DFT results

Formula; Space group; System; Theory; Remark; Result
(100) Bi3Pd2Sr2 surface; C2/m, monoclinic; d_slab = 5.3 Å; r²SCAN+SOC; doubtful; work function 2.63 eV
FeLiC2O6; R-3, rhombohedral; fluorine replacing oxygen, 1-in-24 replacement; GGA-PBEsol; not the ground state; "net spin moment of the cell 19 μB; largest spin moment on one atom 3.906 μB"
PtRhY; Imma, orthorhombic; neutral yttrium antisite on the platinum site, 36-atom cell, μ_i = μ_i(pure element); r²SCAN+SOC; doubtful: it includes the strain energy of another functional's geometry; formation energy 2.06 eV
(11-20) NiRhBa2 surface; R3m, rhombohedral; d_slab = 8.5 Å; HISS; -; net magnetic moment 0.26 μB per atom
HfSrO3; R-3, rhombohedral; neutral oxygen vacancy, 30-atom cell, μ_i = μ_i(pure element); GGA-PBEsol; -; formation energy 6.62 eV
(001) BeP2 surface; C2/c, monoclinic; d_slab = 11.2 Å; HSE06 hybrid DFT; -; theoretical smallest direct gap 1.503 eV
(010) GaIn4Te5 surface; Immm, orthorhombic; d_slab = 12.3 Å; HISS; doubtful: it includes the strain energy of another functional's geometry; surface energy 0.17 J/m²
Y2V2O7; C2/m; -; r2SCAN meta-GGA; -; largest spin moment on one atom 0.830 μB
CuBa2N2; I4/mmm, tetragonal; strontium replacing barium, 1-in-10 replacement; HSE06 hybrid DFT; -; density of states within about 0.4 eV of the Fermi level 0.478 states/eV per atom
Cd2Gd; P6/mmm, hexagonal; -; HSE06 hybrid DFT; -; theoretical band gap 0.00 eV
Pd4BiAs3; Imm2; (010) surface, 12.0 Å film; HSE06 hybrid DFT; -; work function 5.14 eV
Al6Ag5; C2/m, monoclinic; germanium replacing aluminum (next to 2 Ag and 10 Al), 1-in-18 replacement; SG4; -; density of states within about 0.4 eV of the Fermi level 0.296 states/eV per atom